Calculated properties

Q: What does DFT-r2SCAN give for Y₂Ag₂MgSn [P3m1] (superlattice with a 1 + 1 repeat)?
A: The formation enthalpy is -0.40 eV/atom.

Task: estimate the MEAM (force field) result for Ni4Co [I4/m].
Answer: volume per atom 11.0 Å^3/atom

Task: estimate the DFT-r2SCAN result for chalcopyrite-type ZnGeP₂.
Answer: harmonic average of the effective mass of holes over crystal directions 0.209 mₑ
Experimentally, it has a hole mass of 0.5 m_e (260 to 430 K, transport).

Task: estimate the DFT-r2SCAN result for ScInGa2O6 [P-3m1] (1 + 1 superlattice).
Answer: conduction-band effective mass 0.33 mₑ

Task: estimate the DFT-PBEsol result for PdNiTe4 [P2/m].
Answer: density of states N(E) averaged over approximately EF ± 0.4 eV 0.508 states/eV per atom

Task: estimate the rev-vdW-DF2 result for a sheet of ZrTe2 (two layers, turned 180°, Te over Te).
Answer: workfunction 5.10 eV

Q: What does DFT-r2SCAN give for ordered In₀.₅Ga₀.₅P₀.₅As₀.₅ [Pmm2] (superlattice with a 3 + 3 repeat)?
A: The volume per atom is 24.2 Å^3/atom.

Q: What does DFT-PBE give for GaBIn₂P₄ [P-4m2] (superlattice with a 3 + 3 repeat)?
A: The harmonic average of the effective mass of holes over crystal directions is 0.171 mₑ.